Computed values

formula & functional & result \\
\hline
CNH on the Mo/Si-terminated (110) surface of tetragonal MoSi2 & rev-vdW-DF2 & nearest surface Si distance from adsorbate C 1.90 angstrom; nearest surface Mo distance from adsorbate C 2.25 angstrom; nearest surface Mo distance from adsorbate N 2.22 angstrom; d(C–N) in the adsorbate 1.35 angstrom; d(N–H) in the adsorbate 1.03 angstrom \\
CH2CCHCCH adsorbed on Ni/Si-terminated NiSi(010) (axes b < a < c) & rev-vdW-DF2 & nearest surface Si distance from adsorbate C 1.87 angstrom; nearest surface Ni distance from adsorbate C 1.95 angstrom; d(C–H) in the adsorbate 1.10 angstrom; d_max(C-C) within the adsorbate 1.50 angstrom \\
surface-bound CH3CH(CH3)NCHC on silicon-terminated NiSi2(111) & rev-vdW-DF2 & nearest surface Si distance from adsorbate C 1.96 angstrom; nearest surface Ni distance from adsorbate C 2.01 angstrom; nearest surface Si distance from adsorbate N 1.84 angstrom; d_max(C-C) within the adsorbate 1.53 angstrom; largest C-N bond length inside the adsorbate 1.49 angstrom \\
SiCl3CH2CHCH2 on Si-terminated MnP-type RhSi(011), axes b < a < c & rev-vdW-DF2 & nearest surface Si distance from adsorbate C 1.95 angstrom; d_max(C-C) within the adsorbate 1.57 angstrom; d(C–Si) in the adsorbate 1.86 angstrom; d(Si–Cl) in the adsorbate 2.06 angstrom \\